clean Si0.25Ge0.75(001)-2×1, reaction SiH2Cl2(g) → SiHCl2* + H* (dissociative adsorption) at the two atoms of one dimer (bare Si and bare Si), 2.51 nm² cell / HSE06-D3(BJ)//r²SCAN+rVV10 (remark: r2SCAN+rVV10 missed its lab check on barriers; one random arrangement of the alloy) / Ea from the adsorbed state 0.22 eV / transition-state energy relative to the separated reactants -0.35 eV / reverse reaction barrier 2.10 eV / energetic span δE, max(Ej − Ei) with state j after state i 0.22 eV
gaseous RhH(CO)3, name: tricarbonylhydridorhodium / binary-encounter-Bethe (BEB) theory on Hartree-Fock orbitals with an ωB97M-V threshold (remark: not checked against measurements; Hartree-Fock's electronic state may differ from DFT's) / total electron-impact ionization cross section Q_ion(10 eV) 0.202 Å² / total electron-impact ionization cross section Q_ion(12 eV) 0.581 Å² / total electron-impact ionization cross section Q_ion(15 eV) 1.71 Å² / total electron-impact ionization cross section Q_ion(20 eV) 3.67 Å² / total electron-impact ionization cross section Q_ion(30 eV) 7.72 Å² / total electron-impact ionization cross section Q_ion(50 eV) 11.6 Å²
amorphous Si3N4 with 4.3 NH2 and 4.3 NH per nm², reaction N-H* + HfCp(NMe2)3 → N-Hf(C5H5)(NMe2)2* + HNMe2 (HfCp(NMe2)3 = (cyclopentadienyl)tris(dimethylamido)hafnium) at a full inhibitor layer of butylamine (bound by BuNH2 → C4H11N*; 1.7 per nm²), less one molecule per cell,, 1.16 nm² cell, gas at 10 Pa / transition-state theory on r²SCAN+rVV10 (remark: not checked against measurements; a spectator ligand has slipped on or left its metal; its edge-sharing tetrahedra may be unusually reactive; one patch of a glass that a learned potential made; the slab has a lower form; with estimated vibrations) / common logarithm of the net per-site reaction rate in s⁻¹ at 150 °C, competition from other reactions ignored -2.9 / common logarithm of the net per-site reaction rate in s⁻¹ at 250 °C, competition from other reactions ignored -3.3 / common logarithm of the net per-site reaction rate in s⁻¹ at 350 °C, competition from other reactions ignored -3.5
regular Si-Si bond with added N near the interface of nitrided SiO2 on Si(001), 1.2 Å on the silicon side of interface no. 1 / TASK (remark: one site in one model; the same calculation in HSE06 missed its lab check) / E(0/-1) − EV, with EV of Si 0.37 eV
low-density a-InGaZnO4 model with ρ = 5.24 g·cm⁻³, Zn atom (neighbours O at 1.87, 1.90 and 1.92 Å; nearest metal Ga at 3.15 Å; 2.96 Å from the defect) at an O vacancy (charge +2; the missing O was bonded to 1 In and 2 Zn; nearest metals Zn at 2.2 Å, In at 2.4 Å, Zn at 3.0 Å, Ga at 3.1 Å and Ga at 3.2 Å) / HSE06 ΔSCF on r²SCAN geometries (remark: not checked against measurements; a learned potential made the glass; without the cell's charged background, about 0.2 eV higher per unit of positive charge) / Zn 2p core-level shift (CLS) from the mean Zn binding energy in the pristine film 1.32 eV
amorphous SiO2 with 4.1 OH per nm², etch step (*O)3SiF + HF(g) → (*O)2SiF2 + *OH (HF breaking the Si-O back bond, with a neighbouring group of the surface as the proton's relay), at a site where one Si atom starts bonded to F at 1.59, O at 1.60, O at 1.63, O at 1.63 Å, 1.45 nm² cell / transition-state theory on ωB97M-V//r²SCAN+rVV10 with a CCSD(T) cluster correction (remark: r2SCAN+rVV10 missed its lab check on barriers; one patch of a glass that a learned potential made; one site of one small amorphous model; the reference surface relaxed to a lower form; the surface is metastable, as it has a lower form) / log10 of the rate per vacant site in s⁻¹ for barrier crossing from the gas phase, 1 Torr and 25 °C -19.3 / log10 of the rate per vacant site in s⁻¹ for barrier crossing from the gas phase, 1 Torr and 250 °C -10.3 / log10 of the rate per vacant site in s⁻¹ for barrier crossing from the gas phase, 1 Torr and 600 °C -5.5 / log10 of the surface reaction rate constant in s⁻¹ at 25 °C, from the adsorbed state -18.3 / log10 of the surface reaction rate constant in s⁻¹ at 250 °C, from the adsorbed state -5.2 / log10 of the surface reaction rate constant in s⁻¹ at 600 °C, from the adsorbed state 1.7
α-aluminium oxide, point defect Ca(Al), lowest formation energy configuration for each q / HSE06 (remark: not checked against measurements) / V_rel (q = 0) 12.8 Å³
layered hexagonal (held flat) AlN with Ca on 33.3% of the cation sites and Ta on 16.7% of the cation sites, stress-free, one quasi-random Al24Ca16Ta8N48 cell / r²SCAN+rVV10 (remark: not checked against measurements) / a 3.638 Å / c lattice parameter 4.376 Å
bare W(110), C atom (bonded to 3 C and Ru) of intact adsorbed Ru(EtCp)2, coverage 0.88 per nm² / RPBE ΔSCF on r²SCAN+rVV10 geometries (remark: its lab check passed, but had no case like this; partly dissociated, with a bond stretched by over 18%) / carbon 1s electron binding energy below the Fermi level after calibration against a single experimental peak 284.64 eV
reaction of RhCl3 with Si2H6 to form Rh(SiH3)Cl2 and SiH3Cl in the gas phase / PW6B95-D3(BJ)//ωB97X-D3(BJ) (remark: not checked against measurements; a ground state's spin is unsure) / molar reaction enthalpy ΔrH at T = 298 K -178.0 kJ/mol
porous organosilicate glass (SiCOH) with two methyl groups to three Si (modelled as Si27C18O45H54), one NH3 molecule, at one cell's lowest site, centred 2.77 Å from the nearest atom of the undisturbed glass, closest contact H to O 2.31 Å, at rest / r²SCAN+rVV10 (remark: the glass is a bond-switching model) / total Bader charge of the molecule 0.00 e / largest bond distance within the molecule 1.020 Å / maximum displacement magnitude among the glass matrix atoms 0.14 Å / strain energy E_strain of the host glass 0.02 eV
AlN(10-10), with one NH2 on each top Al and one H on each top N, reaction N-AlMe(OiPr)* + N → N-AlMe(OCMe2)* + NH (hydrogen abstraction by a radical; following N-H* + AlMe2(OiPr) → N-AlMe(OiPr)* + CH4; the grafted Al is bonded to one N and one NH2 of the surface), 0.93 nm² cell / transition-state theory on RPBE//r²SCAN+rVV10 (remark: not checked against measurements) / base-10 logarithm of the forward reaction rate (s⁻¹ per vacant site) for the gaseous reactant at 1 Torr and 100 °C 3.1 / base-10 logarithm of the forward reaction rate (s⁻¹ per vacant site) for the gaseous reactant at 1 Torr and 200 °C 3.6 / base-10 logarithm of the forward reaction rate (s⁻¹ per vacant site) for the gaseous reactant at 1 Torr and 300 °C 3.9 / base-10 logarithm of the forward reaction rate (s⁻¹ per vacant site) for the gaseous reactant at 1 Torr and 400 °C 4.2